DFT results

Compound, Space group, Theory, Lowest zone-centre optic mode frequency (negative when imaginary) [cm-1], Phonon resistivity ρ_ph parallel to c at T = 300 K [uOhm cm], Mean free path l_e of conduction electrons at 300 K [nm]
BLaNRu, P4/nmm, PBEsol, 108.9, 115.3, 4.916